First-principles data

Within vdW-DF-C09, HgO in P3221 (+1.5% biaxial strain in the (10-10) plane) (remark: doubtful) is found to have a hole eff. mass (directional harmonic avg.) of 1.149 m₀.

monoclinic SnPt3S8 in No. 12 was studied in DFT (LDA) (remark: doubtful), where its hole eff. mass (directional harmonic avg.) equals 0.947 m₀.

Within rVV10, monoclinic C2I4O2Pt2 in No. 15 (remark: doubtful) is found to have a hole eff. mass (directional harmonic avg.) of 2.001 m₀.

Within DFT (LDA), AlN in Fm-3m (-1% uniaxial strain along [110]) is found to have a hole eff. mass (directional harmonic avg.) of 0.615 m₀, a strain energy of 1.521 meV atom⁻¹ and a longitudinal stress in uniaxial tension (+) or compression (−) of -6.142 GPa.

Within r2SCAN+D3(BJ), CO2 in Pbcn (-1.5% biaxial strain in the (100) plane) is found to have a hole eff. mass (directional harmonic avg.) of 2.987 m₀, a strain energy of 0.409 meV atom⁻¹ and a mean in-plane stress (negative in compression) of -0.321 GPa.

Within DFT (LDA), CdSn3O4 in P4mm is found to have a hole eff. mass (directional harmonic avg.) of 0.914 m₀.

Within r2SCAN+D3(BJ), monoclinic C6N4 in No. 14 (-0.8% biaxial strain in the (010) plane) (remark: doubtful) is found to have a hole eff. mass (directional harmonic avg.) of 1.964 m₀.

rhombohedral CaNiBr6 in No. 148 was studied in DFT (LDA) (remark: doubtful: the gap is so narrow that the bands may be inverted), where its hole eff. mass (directional harmonic avg.) equals 0.684 m₀.

Cs2CuAuCl2Br4 in I4/mmm (-2% uniaxial strain along [100]) was studied in TASK (remark: doubtful), where its hole eff. mass (directional harmonic avg.) equals 0.398 m₀.

Within DFT (PBEsol), scheelite-type BaMoO4 (-1.5% uniaxial strain along [100]) is found to have a hole eff. mass (directional harmonic avg.) of 2.928 m₀, a strain energy of 0.641 meV atom⁻¹ and a longitudinal stress in uniaxial tension (+) or compression (−) of -0.746 GPa.

trigonal Pb3Zn5S6Te2 in No. 156 (on the lattice of Cd3Zn5S6Te2) was studied in r2SCAN+rVV10+SOC, where its hole eff. mass (directional harmonic avg.) equals 0.318 m₀.

triclinic C6H8B2Te4 in No. 2 was studied in DFT (LDA), where its hole eff. mass (directional harmonic avg.) equals 1.523 m₀.

Within LAK, Cu2MoO4 in Fd-3m (remark: doubtful) is found to have a hole eff. mass (directional harmonic avg.) of 2.709 m₀.

Within DFT (LDA), monoclinic Mg2TaN3 in No. 15 (-0.75% uniaxial strain along [010]) is found to have a hole eff. mass (directional harmonic avg.) of 0.599 m₀.

triclinic C6H12N2O8 in No. 2 (at 4 GPa) was studied in HISS (remark: doubtful), where its hole eff. mass (directional harmonic avg.) equals 3.042 m₀.

tetragonal ordered Zn0.5Cd0.5Te in No. 115 (-1.5% uniaxial strain along [110]) was studied in DFT (r2SCAN), where its hole eff. mass (directional harmonic avg.) equals 0.232 m₀, its strain energy equals 0.792 meV atom⁻¹ and its longitudinal stress in uniaxial tension (+) or compression (−) equals -0.490 GPa.